First-principles data

With ωB97M-V/SMD//B3LYP-D4 with no outer waters, we obtain for aqueous [Ce(C3H2O4)3(H2O)2]³⁻ (distorted square antiprismatic, doublet, ligand bound by 6 carboxyl O; ligand, in any protonation state: malonate) a WBI_min(Ce–O_carboxyl) of 0.27, a largest cerium–carboxyl oxygen Wiberg bond order of 0.43, a smallest Ce–O(water) Wiberg bond index (WBI) of 0.24 and a WBI_max(Ce–OH₂) of 0.27. Calculations on F on O's site in theta-Al2O3 (C2/m) (on the O site with 3 Al neighbours at a mean 1.79 Å, net spin 0 μB at charge +1 and 1 μB at charge 0, in a metastable form at charge +1) with HSE (remark: one charge is never the lowest (negative U); such values missed their lab check) yield an E_rel (q = +1, from the q = 0 geometry) of 2.72 eV, a Huang–Rhys factor S for relaxation in charge state +1 from the geometry of charge state 0 of 56, an energy of the effective phonon mode at charge +1, 1D configuration coordinate for the +1/0 transition of 44 meV, an energy of the effective phonon mode at charge 0, 1D configuration coordinate for the +1/0 transition of 54 meV and a luminescence band width at 0 K for capture of a hole by the defect with charge 0 of 0.89 eV.